Ti3VC2N2 [Cm], (010) surface, 4.5 Å film; r²SCAN+D3(BJ)-ATM (remark: doubtful: it includes the strain energy of another functional's geometry); surface formation energy: 3.61 J/m^2
La2Pd3InGa4 [C222], Pb substituting for Ga (site 1 of 3), 1 in 12; PBEsol; lattice parameter along the a axis: 6.138 angstrom; b-axis length: 6.145 angstrom; c lattice constant: 10.73 angstrom; mean distance between the dopant and its 4 nearest neighbours: 2.696 angstrom; lattice volume change on a per-atom basis: 1.896 %
KBrF6 [R-3m], Cs substituting for K, 1 in 8; PBEsol; substitution energy E_sub: -0.15 eV
Li2ZrCoCu2Al3 [Amm2]; HSE06; theoretical band gap E_g: 0.00 eV
TiWGe2Si2 [F222]; HSE06; theoretical band gap E_g: 0.00 eV
RhPtPd2Ga2(1 1 0) surface [Pmc21], film thickness 7.2 Å; r2SCAN; N(E) within ~0.2 eV of E_F: 0.542 states/eV per atom
SnGe [P63/mmc], (10-11) surface, 10.9 Å film, hydrogen-capped; optB88-vdW; theoretical band gap E_g: 0.52 eV
Au5Sn [R32], Bi substituting for Sn, 1 in 4; r2SCAN; substitution energy E_sub: 0.58 eV
ordered In0.5Ga0.5F3(11-20) surface [R-3], film thickness 5.2 Å; r2SCAN; surface formation energy: 0.83 J/m^2
CoPtNi2Al2 [P4mm]; r²SCAN+rVV10; N(E) within ~0.4 eV of E_F: 0.652 states/eV per atom; DOS spin polarization near E_F: -26.85 %; highest spin moment of any atom: 1.673 μB
GdAuSn(10-10) surface [P63mc], film thickness 12.1 Å; HSE06; WF: 4.75 eV
HfTiSi [Pnma], (010) surface, 5.5 Å film; r²SCAN+SOC (remark: doubtful: it includes the strain energy of another functional's geometry); surface formation energy: 2.30 J/m^2
BaAg2GeSe2S2 [Fmm2]; LDA (remark: doubtful: it includes the strain energy of another functional's geometry); ΔE_f: -0.74 eV/atom
Ge2ZnO2BrCl [P-1]; r2SCAN; theoretical band gap E_g: 2.71 eV
Y5Bi4Se(1 0 0) surface [I4/m], film thickness 9.7 Å; vdW-DF-cx (remark: doubtful); WF: 3.36 eV
Cu2AlBS4(1 0 0) surface [I-4], film thickness 5.1 Å; r2SCAN (remark: doubtful: the cells may differ in a second way, such as a distortion that only some of them made, so their differences needn't come from the stated change); surface formation energy: 0.91 J/m^2